| Crystal | Symmetry | System | Method | Remark | Result | measured |
|---|---|---|---|---|---|---|
| Mg3Pt12Ag | P4/mmm | - | r2SCAN+SOC | - | DOS near E<sub>F</sub> (about ±0.4 eV) 0.755 states/eV per atom | - |
| KRbU2O6 | Fm-3m | - | DFT-PBEsol | - | density 7.285 g/cc; average nearest-neighbor distance 2.327 angstrom; length of lattice vector a 8.596 angstrom; mean Rb–neighbor distance (12 nearest neighbors) 3.039 angstrom; mean K–neighbor distance (12 nearest neighbors) 3.039 angstrom | - |
| KAg2VO4 | I-42m | (100) surface, 14.5 Å film | hybrid DFT (HSE06) | - | average nearest-neighbor distance 1.990 angstrom; separation of the film's two opposite outermost atomic planes 13.43 angstrom; shortest nearest-neighbor distance 1.688 angstrom | - |
| Ag<sub>5</sub>Cu | - | (010)-oriented film, film thickness ca. 8 Å, Miller–Bravais indices {11-20} in the hexagonal parent, Au substitution at the outermost Ag positions | DFT (r2SCAN) | - | DOS near E<sub>F</sub> (about ±0.2 eV) 0.273 states/eV per atom | - |
| monoclinic Cs<sub>2</sub>S<sub>4</sub>Sn<sub>2</sub>Sr | C2/m | (1 1 0) surface plane, d<sub>slab</sub> = 7.9 Å | DFT (LDA) | - | γ<sub>surf</sub> 0.36 J/m^2 | - |
| trigonal Cu<sub>2</sub>LaP<sub>2</sub> | P-3m1 | (10-11) surface plane, d<sub>slab</sub> = 12.1 Å | DFT-PBEsol | - | electron work function 4.06 eV | - |
| tetragonal Si<sub>2</sub>Ta<sub>2</sub>W | P4/mbm | Ta<sub>W</sub><sup>0</sup> center, periodic cell with 30 atoms | MS1 | - | DOS near E<sub>F</sub> (about ±0.4 eV) 0.530 states/eV per atom | - |
| monoclinic AgAu<sub>4</sub>Sn | C2/m | (0 1 0) surface plane, d<sub>slab</sub> = 13.2 Å | hybrid DFT (HSE06) | doubtful: it includes the strain energy of another functional's geometry | γ<sub>surf</sub> 0.94 J/m^2 | - |
| triclinic AuCdKSe<sub>2</sub> | P-1 | Ba<sub>K</sub> center, 1/6 substitution | DFT-PBEsol | - | substitutional energy -0.61 eV | - |
| L12 TiCo3 | Pm-3m | - | PBEsol+DMFT | - | highest long-lived on-site d-electron moment in the paramagnetic (PM) phase 0.309 μB; highest instantaneous on-site magnetic moment of the d electrons 1.459 μB | - |
| trigonal F<sub>6</sub>MgZn<sub>2</sub> | P-31m | (10-10) surface plane, d<sub>slab</sub> = 4.4 Å | hybrid DFT (HSE06) | - | IP 9.19 eV | - |
| monoclinic As<sub>2</sub>Zn | P2<sub>1</sub>/c | - | MS1 | doubtful: it includes the strain energy of another functional's geometry | ΔE<sub>f</sub> -0.16 eV atom⁻¹ | formation enthalpy -7.6 kcal/mol, or -0.11 eV/atom (298 K) |